r2SCAN run on Mn2Zn2C (P-3m1) finished: bulk modulus B = 133 GPa